Calculated properties

Calculations on Ba2O5Sc2 (space group Ima2) with r2SCAN with independent particles and HSE06's gap, at long wavelengths yield a long-wavelength birefringence in the independent-particle approximation of 0.021 and a long-wavelength refractive index (IPA) of 1.94.
With r²SCAN, we obtain for Ag3Al5 (space group R3m) (spin-orbit: if heavy) a logarithmic average phonon frequency ω_log in r2SCAN, including any spin-orbit correction of 20.3 meV and a λ⟨ω²⟩ (r2SCAN, with any SOC correction) of 225 meV².